Computed values

La5Ir2Sn (Fmmm), Bi substituting for Sn, 1 in 4 by r²SCAN+SOC => density of states within about 0.4 eV of the Fermi level 0.881 states/eV per atom